formula & space group & functional & remark & formation energy referenced to the P-6m2 phases of Y2Ag2Te and Y2Au2Te [meV/atom] \\
\hline
Y2AgAuTe & Amm2, #38 & LDA & doubtful: it includes the strain energy of another functional's geometry & -6.506 \\